First-principles data

When the etch step *Hf + *NH2 + HF(g) + NH3(g) → *Hf-F + NH3(g) + NH3(g) (HF turning NH2 into NH3, with NH3 as the proton's relay) on monoclinic HfO2(001) after amination, with 3.8 bridging NH2 and 3.8 bridging OH per nm² (1.06 nm² surface cell) is calculated with transition-state theory on ωB97M-V//r²SCAN+rVV10 (remark: not checked against measurements; a lower path may exist; the products lie above the transition state; the surface is metastable, as it has a lower form), the log10(k/s⁻¹) from the adsorbed state at 25 °C is 10.3, the log10(k/s⁻¹) from the adsorbed state at 250 °C is 11.2 and the log10(k/s⁻¹) from the adsorbed state at 600 °C is 11.6. When the reaction GeH3SiH3(g) → GeH3* + SiH3* (dissociative adsorption) at two bonded surface atoms (bare Si and bare Si) on H-terminated Si(110) (except at the reaction site) (1.25 nm² supercell) is calculated with transition-state theory on r²SCAN+rVV10 (remark: this method missed its lab check on barriers; a lower path may exist), the log10(k/s⁻¹) from the adsorbed state at 800 °C is 9.3 and the log10(k/s⁻¹) from the adsorbed state at 1000 °C is 9.8. We ran transition-state theory on RPBE//r²SCAN+rVV10 on the reaction H* + Cl* → HCl(g) (recombinative desorption) at neighbouring atoms of two dimers in one row (Si-H and Ge-Cl) on otherwise H-covered Si(001)-2×1 (2.36 nm² cell) (remark: r2SCAN+rVV10 missed its lab check on barriers; a lower path may exist; the saddle may be that of another motion) and found that its log10[k(400 °C)/s⁻¹] is -3.2, its log10[k(600 °C)/s⁻¹] is 0.9, its log10[k(800 °C)/s⁻¹] is 3.5 and its log10[k(1000 °C)/s⁻¹] is 5.3. When the reaction In (adatom) + Si (top layer) → In (top layer) + Si (adatom) (an adatom's exchange into the top layer) on 2×1-reconstructed clean Si(001) surface at −3.0% biaxial in-plane strain (2.22 nm² surface cell) is calculated with transition-state theory on RPBE//r²SCAN+rVV10 (remark: not checked against measurements), the log10[k(400 °C)/s⁻¹] is 2.9, the log10[k(600 °C)/s⁻¹] is 5.3, the log10[k(800 °C)/s⁻¹] is 6.8 and the log10[k(1000 °C)/s⁻¹] is 7.8. When the etch step *IrF + *F → IrF2(g) (the Ir is an adatom, and takes F from the terrace) on Ir(111) with a terrace F coverage of 3.9 nm⁻² (1.02 nm² surface cell) is calculated with transition-state theory on r²SCAN+rVV10 (remark: not checked against measurements; a higher saddle may lie on the way; a structure isn't fully relaxed; the products lie above the transition state), the lg(k/s⁻¹) for passage over the barrier at 25 °C is 1.7, the lg(k/s⁻¹) for passage over the barrier at 250 °C is 6.2 and the lg(k/s⁻¹) for passage over the barrier at 600 °C is 8.7. We ran transition-state theory on ωB97M-V//r²SCAN+rVV10 on the reaction O-AlMe(OiPr)* + H2O → O-Al(OH)(OiPr)* + CH4 (co-reactant's ligand exchange; following O-H* + AlMe2(OiPr) → O-AlMe(OiPr)* + CH4; the grafted Al is bonded to one O and one OH of the surface) on SiO2(101) surface (α-cristobalite) bearing 4.9 OH/nm² as single silanols (1.63 nm² surface cell) (remark: r2SCAN+rVV10 missed its lab check on barriers; a lower path may exist) and found that its log10(k/s⁻¹) from the adsorbed state at 300 °C is 2.6 and its log10(k/s⁻¹) from the adsorbed state at 400 °C is 4.2. When the etch step *AuCl + *Cl → AuCl2(g) (the Au is an adatom, and takes Cl from the terrace) on Au(111) with a terrace Cl coverage of 5.2 nm⁻² (1.16 nm² surface cell) is calculated with transition-state theory on r²SCAN+rVV10 (remark: not checked against measurements; the products lie above the transition state), the lg(k/s⁻¹) for passage over the barrier at 25 °C is 9.2, the lg(k/s⁻¹) for passage over the barrier at 250 °C is 10.6 and the lg(k/s⁻¹) for passage over the barrier at 600 °C is 11.3. We ran transition-state theory on HSE06-D3(BJ)//r²SCAN+rVV10 with a ωB97M-V cluster correction on the etch step (*N)2(*NH)Si(OH) + HF(g) + H2O(g) → (*N)2SiF(OH)···*NH2 + H2O(g) (HF adding across the Si-N back bond (to *NH), with H2O as the proton's relay) on NH2/NH-terminated β-Si3N4(0001) (6.0 NH2/nm², 6.0 NH/nm²) (1.50 nm² surface cell) (remark: r2SCAN+rVV10 missed its lab check on barriers; the products lie above the transition state) and found that its log10(k/s⁻¹) for barrier crossing from the adsorbed state at 25 °C is -10.0, its log10(k/s⁻¹) for barrier crossing from the adsorbed state at 250 °C is -0.7 and its log10(k/s⁻¹) for barrier crossing from the adsorbed state at 600 °C is 4.3. We ran transition-state theory on rev-vdW-DF2//r²SCAN+rVV10 on the reaction Sb (second layer) + Si (top layer) → Sb (top layer) + Si (second layer) (direct exchange between the top two layers; the two bonded atoms swap places directly, with no adatom or vacancy to help) on 2×1-reconstructed clean Si(001) surface at +3.0% biaxial in-plane strain (2.51 nm² surface cell) (remark: not checked against measurements; a bare dimer is flat rather than buckled in some state; its electronic state is in doubt; on this stretched face a flat dimer may be lower) and found that its log10[k(400 °C)/s⁻¹] is 7.0, its log10[k(600 °C)/s⁻¹] is 8.4, its log10[k(800 °C)/s⁻¹] is 9.2 and its log10[k(1000 °C)/s⁻¹] is 9.8. We ran transition-state theory on r²SCAN+rVV10 on the reaction AsH3(g) → AsH2* + H* (dissociative adsorption; AsH2 goes to the Ge atom and H to the Sn atom) at neighbouring atoms of two dimers in one row (bare Ge and bare Sn) on bare Ge(001)-2×1 surface (2.56 nm² surface cell) (remark: this method missed its lab check on barriers; the adsorbed state is at another site) and found that its log10(k/s⁻¹) from the adsorbed state at 300 °C is 7.3, its log10(k/s⁻¹) from the adsorbed state at 400 °C is 8.1 and its log10(k/s⁻¹) from the adsorbed state at 500 °C is 8.6. We ran transition-state theory on HSE06-D3(BJ)//r²SCAN+rVV10 on the reaction O-H* + HfCl4 → O-HfCl3* + HCl (first ligand exchange) on OH-covered bixbyite In2O3(111), bridging OH site density 3.4 per nm² (1.78 nm² surface cell) (remark: r2SCAN+rVV10 missed its lab check on barriers; the products lie above the transition state; the saddle may be that of another motion) and found that its log10(k/s⁻¹) from the adsorbed state at 100 °C is -4.9, its log10(k/s⁻¹) from the adsorbed state at 200 °C is -1.0, its log10(k/s⁻¹) from the adsorbed state at 300 °C is 1.6 and its log10(k/s⁻¹) from the adsorbed state at 400 °C is 3.4. When the ligand transfer O* + MoF6 → O-MoF5* + F*, which hands F to a top Ga atom (originally bonded to 3 O) on clean β-Ga2O3(010) (1.37 nm² surface cell) is calculated with transition-state theory on RPBE//r²SCAN+rVV10 (remark: not checked against measurements; a surface atom is also pulled from its site; the surface is metastable, as it has a lower form), the log10(k/s⁻¹) from the adsorbed state at 150 °C is 3.2, the log10(k/s⁻¹) from the adsorbed state at 250 °C is 5.0 and the log10(k/s⁻¹) from the adsorbed state at 350 °C is 6.2. We ran transition-state theory on r²SCAN+rVV10 on the reaction H* + H* → H2(g) (recombinative desorption; both atoms leave one Ge atom) with both atoms from the first of two neighbouring top atoms that aren't dimerised (GeH-H and SnH-H) on H-covered Ge(001)-2×1 (2.56 nm² cell) (remark: this method missed its lab check on barriers) and found that its log10[k(300 °C)/s⁻¹] is -0.3, its log10[k(400 °C)/s⁻¹] is 1.8 and its log10[k(500 °C)/s⁻¹] is 3.4. We ran transition-state theory on ωB97M-V//r²SCAN+rVV10 on the reaction Be (adatom) + Al (top layer) → Be (top layer) + Al (adatom) (an adatom's exchange into the top layer) on clean AlN (11-20) (1.07 nm² surface cell) (remark: not checked against measurements) and found that its log10[k(1100 °C)/s⁻¹] is 8.7, its log10[k(1350 °C)/s⁻¹] is 9.4 and its log10[k(1600 °C)/s⁻¹] is 9.9. When the reaction NH2* → NH* + H* (decomposition of an adsorbed fragment; the group's H moves to a surface C atom that is bonded to its site) at two bonded surface atoms (Si-NH2 and bare C) on 4H-SiC(11-20) that is otherwise covered with H (1.07 nm² surface cell) is calculated with transition-state theory on ωB97M-V//r²SCAN+rVV10 (remark: r2SCAN+rVV10 missed its lab check on barriers), the log10[k(1100 °C)/s⁻¹] is 4.6, the log10[k(1350 °C)/s⁻¹] is 5.8 and the log10[k(1600 °C)/s⁻¹] is 6.8. When the etch step *AlCl + *Cl → AlCl2(g) (the Al is an adatom, and takes Cl from the terrace) on (110) RuAl with 4.0 Cl nm⁻² on its terrace (1.00 nm² surface cell) is calculated with transition-state theory on RPBE//r²SCAN+rVV10 (remark: not checked against measurements; its electronic state is in doubt; r2SCAN+rVV10's magnetism here may be an artefact; the products lie above the transition state), the lg(k/s⁻¹) for passage over the barrier at 25 °C is 9.5, the lg(k/s⁻¹) for passage over the barrier at 250 °C is 11.0 and the lg(k/s⁻¹) for passage over the barrier at 600 °C is 11.9.